According to r²SCAN molecular dynamics, the recoil ejection of SiH2 from the surface of (100)-oriented Si (2×1 reconstruction, starting termination of one H per dimer atom, subsequent HCl uptake of 0.8 nm⁻²) (SiH2 group with 2 Si–Si bonds to the solid and its Si at 1.78 Å below the outermost atom, launched as a whole with 6.438 eV along the outward normal, 1.18 nm² surface cell, T = 0 K, single trajectory) has a force pulling the SiH2 back (at 220.36 fs) of 0.02 eV/Å.